First-principles data

Compound	Symmetry	Functional	Interband ε2 (0.5 eV)	Interband ε2 (0.75 eV)	Interband ε2 (1 eV)	Interband ε2 (1.25 eV)	Interband ε2 (1.5 eV)	Interband ε2 (2 eV)
La3Rh2Si3	Cmcm	r2SCAN	37	32	26	21	20	18